Computed values

crystal & space group & method & remark & result \\
\hline
Cd(0001) on a corundum-structured In$_2$O$_3$(0001) substrate & - & r²SCAN+rVV10 & this method failed a lab check: a work of adhesion's change between two substrates & ideal work of separation 1.11 J/m2; adhesion work (no more than twice the surface energy of the metal) 0.919 J/m2; equilibrium contact angle 0 degrees \\
orthorhombic SrZnO$_2$(100) grown on hexagonal MoSe$_2$(0001), coincidence cell 2 & - & r²SCAN+rVV10 with HSE06 band edges & - & valence band offset ΔE$_v$ (positive if lower in MoSe$_2$) 0.279 eV; conduction band offset ΔE$_c$ (positive if lower in MoSe$_2$) 2.73 eV \\
film of tetragonal Cu$_2$ZnSnSe$_4$(100) on cubic ZnAl$_2$O$_4$(100) & - & r²SCAN+rVV10 & - & ideal work of separation 1.41 J/m2; shortest distance across the interface 1.97 Å \\
film of cubic ZrOS(110) on cubic Si(100), coincidence cell 2 & - & r²SCAN+rVV10 & - & ideal work of separation 1.07 J/m2; shortest distance across the interface 1.74 Å; interface dipole -0.574 eV \\
film of cubic LiCl(100) on monoclinic SrSiO$_3$(11$\bar{1}$) & - & r²SCAN+rVV10 & - & ideal work of separation 0.527 J/m2; shortest distance across the interface 1.80 Å; interface dipole 0.165 eV \\
monoclinic NiTeO$_4$ & P2$_1$/c, no. 14 & r²SCAN+U & - & mass density 6.29 g cm⁻³; decomposition energy (negative if stable) -55 meV atom⁻¹ \\
orthorhombic V$_2$MoO$_8$(010) grown on hexagonal MoTe$_2$(0001) & - & r²SCAN+rVV10 with HSE06 band edges & - & valence band offset ΔE$_v$ (positive if lower in MoTe$_2$) -1.57 eV; conduction band offset ΔE$_c$ (positive if lower in MoTe$_2$) -0.830 eV \\
GaAs(110) covered by ZrGe$_2$ & - & r²SCAN with HSE06 band edges & this method failed a lab check: a barrier's change between two contacts on one III–V crystal; this method failed a lab check: a barrier's change between two nitrides or other such compounds on Si or Ge & E$_c$ − E$_F$ at the interface 0.298 eV; E$_F$ − E$_v$ at the interface 0.927 eV \\
orthorhombic PdGe(101) contact to hexagonal LaSeF(0001) & - & r²SCAN+rVV10 with HSE06 band edges & this method failed a lab check: a barrier's change between two metals on one substrate & E$_c$ − E$_F$ at the interface 0.107 eV; E$_F$ − E$_v$ at the interface 2.34 eV \\
β-(Al$_x$Ga$_{1-x}$)$_2$O$_3$ (x = 0.375)/β-Ga$_2$O$_3$, strained to β-Ga$_2$O$_3$ (001) & - & a dielectric-dependent hybrid + spin-orbit coupling & this method failed a lab check: barrier for holes & valence band offset ΔE$_v$ (positive if lower in β-Ga$_2$O$_3$) -0.0398 eV \\
tetragonal Ge2 Pr1 Rh2 & I4/mmm & r²SCAN & - & −ΔE for reaction with Mg(s) 0.16 eV per Mg atom; first-step magnesium uptake by weight of starting material 24.7 % \\
Ge(111) covered by Os & - & r²SCAN & - & interfacial energy γ 1.58 J/m2 \\
Fm-3m Rh(100) on Fm-3m Cu(100) & - & r²SCAN+rVV10 & - & ideal work of separation 3.95 J/m2; shortest distance across the interface 2.38 Å; Φ(Rh) − Φ(Cu) 0.621 eV \\
bilayer VRhTe$_4$ & - & r²SCAN+rVV10 & - & interfacial normal stiffness 77.0 GPa/nm; shear stiffness 22.7 GPa/nm; gap between the layers' outermost nuclei 2.68 Å \\
Fm-3m YSe(100) on R-3m MgCN2(01-12) & - & r²SCAN+rVV10 with HSE06 band edges & this method failed a lab check: a barrier's change between two metals on one substrate & E$_c$ − E$_F$ at the interface 1.24 eV; E$_F$ − E$_v$ at the interface 3.79 eV \\
film of hexagonal WN(10$\bar{1}$0) on orthorhombic LaYO$_3$(100) & - & r²SCAN+rVV10 & - & shortest distance across the interface 1.93 Å; interface dipole 1.75 eV \\
hexagonal MnFeGa & P6$_3$/mmc, no. 194 & r²SCAN & - & net magnetic moment μ 2.0 μB/atom \\
P6/mmm SrAg5(0001) on P63/mmc MoS2(0001) & - & r²SCAN+rVV10 with HSE06 band edges & this method failed a lab check: a barrier's change between two metals on one substrate & E$_c$ − E$_F$ at the interface 0.411 eV; E$_F$ − E$_v$ at the interface 1.04 eV \\
tetragonal InGaAs$_2$(112) [zincblende (110)] grown on monoclinic BiScO$_3$(010) & - & r²SCAN+rVV10 with HSE06 band edges & - & valence band offset ΔE$_v$ (positive if lower in BiScO$_3$) 2.08 eV; conduction band offset ΔE$_c$ (positive if lower in BiScO$_3$) -0.947 eV \\
fcc Au(111) contact to orthorhombic MgB$_7$(001) & - & r²SCAN+rVV10 with HSE06 band edges & this method failed a lab check: a barrier's change between two metals on one substrate & E$_c$ − E$_F$ at the interface 0.902 eV; E$_F$ − E$_v$ at the interface 1.25 eV \\
Hf3Pt on amorphous Al2O3 & - & r²SCAN & a learned potential made the glass & Φ$_m$ of the separated electrode 3.52 eV; unrelaxed work of adhesion 3.45 J/m2 \\
R-3m RbSmO2(10-14) on I4/mcm Ba3SiO5(112) & - & r²SCAN+rVV10 with HSE06 band edges & 4f levels left out & valence band offset ΔE$_v$ (positive if lower in Ba$_3$SiO$_5$) -0.416 eV; conduction band offset ΔE$_c$ (positive if lower in Ba$_3$SiO$_5$) -0.470 eV \\
hexagonal NbSi$_2$(0001) contact to orthorhombic BaSiO$_3$(001) & - & r²SCAN+rVV10 with HSE06 band edges & this method failed a lab check: a barrier's change between two metals on one substrate & E$_c$ − E$_F$ at the interface 1.30 eV; E$_F$ − E$_v$ at the interface 5.16 eV \\
film of cubic ZnGa$_2$O$_4$(111) on tetragonal YPO$_4$(110) & - & r²SCAN+rVV10 & - & ideal work of separation 1.32 J/m2; shortest distance across the interface 1.88 Å; interface dipole 0.0120 eV \\
PdSe2O5 & C2/c & r²SCAN+rVV10 & - & mass density 4.98 g cm⁻³; decomposition energy (negative if stable) -9 meV atom⁻¹; cohesive energy (E$_{coh}$) 3.74 eV atom⁻¹ \\
rock-salt LiI(111) grown on monoclinic CaTiSiO$_5$(100) & - & r²SCAN+rVV10 with HSE06 band edges & - & valence band offset ΔE$_v$ (positive if lower in CaTiSiO$_5$) 2.58 eV; conduction band offset ΔE$_c$ (positive if lower in CaTiSiO$_5$) 2.81 eV \\
CdZn3Se4 & P-43m & r²SCAN & - & atomic volume 24 Å3/atom \\
film of orthorhombic Zr$_3$N$_4$(101) on rhombohedral NaHF$_2$(01$\bar{1}$2) & - & r²SCAN+rVV10 & - & ideal work of separation 0.836 J/m2; shortest distance across the interface 2.27 Å; interface dipole 1.61 eV \\
film of hexagonal C(0001) on cubic CsH(100) & - & r²SCAN+rVV10 & - & shortest distance across the interface 3.47 Å; interface dipole 1.26 eV \\
film of cubic GaSb(100) on hexagonal MoTe$_2$(0001), coincidence cell 2 & - & r²SCAN+rVV10 & - & ideal work of separation 0.307 J/m2; shortest distance across the interface 3.12 Å; interface dipole 0.212 eV \\
film of orthorhombic Cr$_3$C$_2$(100) on hexagonal MoSe$_2$(0001) & - & r²SCAN+rVV10 & this method failed a lab check: work of separation & ideal work of separation 1.43 J/m2 \\
film of tetragonal InGaAs$_2$(100) [zincblende (110)] on X$_1$-La$_2$SiO$_5$(10$\bar{1}$) & - & r²SCAN+rVV10 & - & ideal work of separation 0.836 J/m2; shortest distance across the interface 2.14 Å; interface dipole 1.10 eV \\